First-principles data

| compound | case | functional | remark | log10 of the uptake rate ratio of Ru(0001) to SiOCH at 150 °C |
|---|---|---|---|---|
| bare Ru(0001) versus methylated amorphous SiO2 (a model of SiOCH), with 2.8 Si-CH3 and 1.4 OH per nm² | initial uptake of (1-ethyl-1,4-cyclohexadiene)(ethylbenzene)ruthenium after the inhibitor bis(dimethylamino)dimethylsilane (100 Pa; a full layer wherever it stays), precursor at 10 Pa | transition-state theory on rev-vdW-DF2//r2SCAN+rVV10 (no better than guessing on published processes) | this method missed its lab check on sticking probabilities; first steps on ideal surfaces, not a film's selectivity; one patch of a glass that a learned potential made; the slab may have a lower form; this approach missed its lab check on selectivity; uptake on Ru(0001) is rough; uptake on SiOCH may be too low | -9.1 |